Simulation summary

HSE06 hybrid DFT run on θ-Al2O3 (C2/m), vacancy of O, charge +1, spin 1/2, on the O site with 3 Al at a mean 1.83 Å, about Cs symmetry, nucleus: O with 3 Al at 1.76 to 1.84 Å, 3.42 Å from the atom with the most spin, mean of 2 alike (remark: this charge is never the stable one) finished: spin-up minus spin-down p occupation in the atom's PAW sphere = 0.012 electrons
HSE06 hybrid DFT run on monoclinic hafnium oxide, interstitial cobalt, charge +2, spin 1/2, about Ci symmetry, nucleus: O with 4 Hf at 2.16 to 2.27 Å, 2.61 Å from the atom with the most spin, mean of 2 alike finished: spin-up minus spin-down p occupation in the atom's PAW sphere = 0.019 electrons